HSE06 with spin–orbit coupling predicts that hole carriers in Rb₂AgTaS₄ (Fddd, no. 70) has a Seebeck coefficient at 300 K (doping 1e+18 per cm³) of 630 μV/K, a Seebeck coefficient at 300 K (doping 1e+19 per cm³) of 432 μV/K, a Seebeck coefficient at 300 K (doping 1e+20 per cm³) of 240 μV/K and a Seebeck coefficient at 300 K (doping 1e+21 per cm³) of 89 μV/K.

HSE06 with spin–orbit coupling predicts that electrons in Y4Te3Se2S2 (C2/m) has a Seebeck coefficient at 300 K (doping 1e+18 per cm³) of -488 μV/K, a Seebeck coefficient at 300 K (doping 1e+19 per cm³) of -294 μV/K, a Seebeck coefficient at 300 K (doping 1e+20 per cm³) of -141 μV/K and a Seebeck coefficient at 300 K (doping 1e+21 per cm³) of -70 μV/K.

r²SCAN with spin–orbit coupling gives electrons in LuIr3B2 (P6/mmm) (remark: The undoped crystal's own electrons and holes change the coefficient by 10 μV/K or more up to 10²¹ per cm³ at 300 K, up to 10²¹ at 600 K and up to 10²¹ at 900 K, and the second set's often at heavier doping and lower temperature too. Those values hang on the overlap, and on giving electrons and holes the same relaxation time. r2SCAN can close a real gap) a Seebeck coefficient at 300 K (doping 1e+18 per cm³) of -11 μV/K, a Seebeck coefficient at 300 K (doping 1e+19 per cm³) of -11 μV/K, a Seebeck coefficient at 300 K (doping 1e+20 per cm³) of -11 μV/K and a Seebeck coefficient at 300 K (doping 1e+21 per cm³) of -12 μV/K.

HSE06 with spin–orbit coupling gives hole carriers in Au₂SnF₈ (P1̄, no. 2) (remark: The holes are so heavy that they may hop rather than move in bands, which the calculation assumes) a Seebeck coefficient at 300 K (doping 1e+18 per cm³) of 784 μV/K, a Seebeck coefficient at 300 K (doping 1e+19 per cm³) of 585 μV/K, a Seebeck coefficient at 300 K (doping 1e+20 per cm³) of 387 μV/K and a Seebeck coefficient at 300 K (doping 1e+21 per cm³) of 189 μV/K.

r²SCAN with spin–orbit coupling predicts that hole carriers in RbAu(SeO₄)₂ (C2/m, no. 12) (remark: The holes are so heavy that they may hop rather than move in bands, which the calculation assumes) has a Seebeck coefficient at 300 K (doping 1e+18 per cm³) of 764 μV/K, a Seebeck coefficient at 300 K (doping 1e+19 per cm³) of 565 μV/K, a Seebeck coefficient at 300 K (doping 1e+20 per cm³) of 366 μV/K and a Seebeck coefficient at 300 K (doping 1e+21 per cm³) of 164 μV/K.

r²SCAN with spin–orbit coupling gives hole carriers in Zn₂GaO₂N (Cmc2₁, no. 36) a Seebeck coefficient at 300 K (doping 1e+18 per cm³) of 625 μV/K, a Seebeck coefficient at 300 K (doping 1e+19 per cm³) of 429 μV/K, a Seebeck coefficient at 300 K (doping 1e+20 per cm³) of 243 μV/K and a Seebeck coefficient at 300 K (doping 1e+21 per cm³) of 109 μV/K.

HSE06 with spin–orbit coupling gives hole carriers in Pt₉Cu₃B₅ (P6̄2m, no. 189) a Seebeck coefficient at 300 K (doping 1e+18 per cm³) of -12 μV/K, a Seebeck coefficient at 300 K (doping 1e+19 per cm³) of -12 μV/K, a Seebeck coefficient at 300 K (doping 1e+20 per cm³) of -12 μV/K and a Seebeck coefficient at 300 K (doping 1e+21 per cm³) of -10 μV/K.

HSE06 predicts that electrons in TlTmS2 (R-3m) has a Seebeck coefficient at 300 K (doping 1e+18 per cm³) of -566 μV/K, a Seebeck coefficient at 300 K (doping 1e+19 per cm³) of -368 μV/K, a Seebeck coefficient at 300 K (doping 1e+20 per cm³) of -180 μV/K and a Seebeck coefficient at 300 K (doping 1e+21 per cm³) of -49 μV/K.

r²SCAN with spin–orbit coupling gives conduction electrons in AgMg₂AlS₄ (I4̄2m, no. 121) a Seebeck coefficient at 300 K (doping 1e+18 per cm³) of -324 μV/K, a Seebeck coefficient at 300 K (doping 1e+19 per cm³) of -144 μV/K and a Seebeck coefficient at 300 K (doping 1e+20 per cm³) of -39 μV/K.

r²SCAN with spin–orbit coupling predicts that conduction electrons in Ba₂ZnAsN (P2₁/m, no. 11) (remark: The undoped crystal's own electrons and holes change the coefficient by 10 μV/K or more up to 10¹⁹ per cm³ at 900 K, and the second set's often at heavier doping and lower temperature too. Those values hang on the gap, and on giving electrons and holes the same relaxation time. r2SCAN usually makes a gap too narrow. HSE06 gives these bands a gap of 1.31 eV) has a Seebeck coefficient at 300 K (doping 1e+18 per cm³) of -593 μV/K, a Seebeck coefficient at 300 K (doping 1e+19 per cm³) of -395 μV/K, a Seebeck coefficient at 300 K (doping 1e+20 per cm³) of -202 μV/K and a Seebeck coefficient at 300 K (doping 1e+21 per cm³) of -53 μV/K.

r²SCAN with spin–orbit coupling gives holes in Li2IrGa (F-43m) (remark: The undoped crystal's own electrons and holes change the coefficient by 10 μV/K or more up to 10²¹ per cm³ at 300 K, up to 10²¹ at 600 K and up to 10²¹ at 900 K, and the second set's often at heavier doping and lower temperature too. Those values, of which some even have their sign reversed, hang on the overlap, and on giving electrons and holes the same relaxation time. HSE06 gives these bands no gap) a Seebeck coefficient at 300 K (doping 1e+18 per cm³) of -5 μV/K, a Seebeck coefficient at 300 K (doping 1e+19 per cm³) of -5 μV/K, a Seebeck coefficient at 300 K (doping 1e+20 per cm³) of -5 μV/K and a Seebeck coefficient at 300 K (doping 1e+21 per cm³) of -5 μV/K.

r²SCAN with spin–orbit coupling gives hole carriers in triclinic La₂W₂O₉ a Seebeck coefficient at 300 K (doping 1e+18 per cm³) of 662 μV/K, a Seebeck coefficient at 300 K (doping 1e+19 per cm³) of 463 μV/K, a Seebeck coefficient at 300 K (doping 1e+20 per cm³) of 267 μV/K and a Seebeck coefficient at 300 K (doping 1e+21 per cm³) of 81 μV/K.

r²SCAN with spin–orbit coupling gives holes in La2B4O9 (P-1) (remark: The holes are so heavy that they may hop rather than move in bands, which the calculation assumes) a Seebeck coefficient at 300 K (doping 1e+18 per cm³) of 738 μV/K, a Seebeck coefficient at 300 K (doping 1e+19 per cm³) of 540 μV/K, a Seebeck coefficient at 300 K (doping 1e+20 per cm³) of 341 μV/K and a Seebeck coefficient at 300 K (doping 1e+21 per cm³) of 136 μV/K.

HSE06 with spin–orbit coupling predicts that hole carriers in BiGeTe₃ (P3̄1m, no. 162) has a Seebeck coefficient at 300 K (doping 1e+18 per cm³) of 211 μV/K, a Seebeck coefficient at 300 K (doping 1e+19 per cm³) of 158 μV/K, a Seebeck coefficient at 300 K (doping 1e+20 per cm³) of 103 μV/K and a Seebeck coefficient at 300 K (doping 1e+21 per cm³) of 36 μV/K.

r²SCAN with spin–orbit coupling gives conduction electrons in MgCdO₂ (R3̄m, no. 166) a Seebeck coefficient at 300 K (doping 1e+18 per cm³) of -320 μV/K, a Seebeck coefficient at 300 K (doping 1e+19 per cm³) of -141 μV/K and a Seebeck coefficient at 300 K (doping 1e+20 per cm³) of -38 μV/K.

r²SCAN with spin–orbit coupling gives conduction electrons in Na₂Sb₂(C₂O₄)F₆ (C2/c, no. 15) (remark: The electrons are so heavy that they may hop rather than move in bands, which the calculation assumes) a Seebeck coefficient at 300 K (doping 1e+18 per cm³) of -699 μV/K, a Seebeck coefficient at 300 K (doping 1e+19 per cm³) of -500 μV/K, a Seebeck coefficient at 300 K (doping 1e+20 per cm³) of -302 μV/K and a Seebeck coefficient at 300 K (doping 1e+21 per cm³) of -105 μV/K.

r²SCAN with spin–orbit coupling predicts that conduction electrons in Na₅MoO₄N (Cmcm, no. 63) has a Seebeck coefficient at 300 K (doping 1e+18 per cm³) of -658 μV/K, a Seebeck coefficient at 300 K (doping 1e+19 per cm³) of -460 μV/K, a Seebeck coefficient at 300 K (doping 1e+20 per cm³) of -267 μV/K and a Seebeck coefficient at 300 K (doping 1e+21 per cm³) of -98 μV/K.

HSE06 with spin–orbit coupling gives conduction electrons in YSc₂N₃ (P3̄m1, no. 164) a Seebeck coefficient at 300 K (doping 1e+18 per cm³) of -449 μV/K, a Seebeck coefficient at 300 K (doping 1e+19 per cm³) of -255 μV/K, a Seebeck coefficient at 300 K (doping 1e+20 per cm³) of -94 μV/K and a Seebeck coefficient at 300 K (doping 1e+21 per cm³) of -23 μV/K.

HSE06 with spin–orbit coupling predicts that hole carriers in CsSrCl₃ (P4/mbm, no. 127) has a Seebeck coefficient at 300 K (doping 1e+18 per cm³) of 702 μV/K, a Seebeck coefficient at 300 K (doping 1e+19 per cm³) of 504 μV/K, a Seebeck coefficient at 300 K (doping 1e+20 per cm³) of 312 μV/K and a Seebeck coefficient at 300 K (doping 1e+21 per cm³) of 146 μV/K.

r²SCAN with spin–orbit coupling predicts that electrons in SrCaZr2O6 (Cmmm) has a Seebeck coefficient at 300 K (doping 1e+18 per cm³) of -489 μV/K, a Seebeck coefficient at 300 K (doping 1e+19 per cm³) of -297 μV/K, a Seebeck coefficient at 300 K (doping 1e+20 per cm³) of -134 μV/K and a Seebeck coefficient at 300 K (doping 1e+21 per cm³) of -36 μV/K.

HSE06 with spin–orbit coupling predicts that conduction electrons in MgAgAs-type LuNiSb has a Seebeck coefficient at 300 K (doping 1e+18 per cm³) of -566 μV/K, a Seebeck coefficient at 300 K (doping 1e+19 per cm³) of -379 μV/K, a Seebeck coefficient at 300 K (doping 1e+20 per cm³) of -186 μV/K and a Seebeck coefficient at 300 K (doping 1e+21 per cm³) of -47 μV/K.

r²SCAN with spin–orbit coupling gives electrons in pyrite-type OsS2 (Pa-3) (remark: The undoped crystal's own electrons and holes change the coefficient by 10 μV/K or more up to 10¹⁹ per cm³ at 300 K, up to 10¹⁹ at 600 K and up to 10²⁰ at 900 K, and the second set's often at heavier doping and lower temperature too. Those values hang on the gap, and on giving electrons and holes the same relaxation time. r2SCAN usually makes a gap too narrow. HSE06 gives these bands a gap of 0.67 eV) a Seebeck coefficient at 300 K (doping 1e+18 per cm³) of -101 μV/K, a Seebeck coefficient at 300 K (doping 1e+19 per cm³) of -114 μV/K and a Seebeck coefficient at 300 K (doping 1e+20 per cm³) of -38 μV/K.

r²SCAN with spin–orbit coupling gives conduction electrons in Zn₂P₂Se₆ (R3̄, no. 148) a Seebeck coefficient at 300 K (doping 1e+18 per cm³) of -317 μV/K, a Seebeck coefficient at 300 K (doping 1e+19 per cm³) of -139 μV/K, a Seebeck coefficient at 300 K (doping 1e+20 per cm³) of -41 μV/K and a Seebeck coefficient at 300 K (doping 1e+21 per cm³) of -46 μV/K.

HSE06 with spin–orbit coupling gives conduction electrons in tetragonal BiOBr a Seebeck coefficient at 300 K (doping 1e+18 per cm³) of -418 μV/K, a Seebeck coefficient at 300 K (doping 1e+19 per cm³) of -225 μV/K, a Seebeck coefficient at 300 K (doping 1e+20 per cm³) of -81 μV/K and a Seebeck coefficient at 300 K (doping 1e+21 per cm³) of -17 μV/K.